Computed values

ordered NiGe0.25Si0.75 in R3, #146 (-2% isotropic strain within the (0001) plane) was studied in GGA-PBE, where its lattice parameter along the a axis equals 6.305 Å, its unit cell dimension c equals 8.204 Å, its ρ equals 6.908 g cm⁻³, its mean NN distance equals 2.364 Å, its minimum first-shell coordination distance d_min of Ge equals 2.463 Å and its d_max from Ge to its first coordination shell equals 2.507 Å.